PET-MAD-S 1.6 (machine-learned potential) run on BaGe₂P₂ [I4/mmm, no. 139] finished: ΔE_f = -0.32 eV per atom
HSE06@PBE run on WAsBr, ultrathin sheet, in-plane strain: +0.5%, biaxial (remark: doubtful) finished: ionization energy = 6.07 eV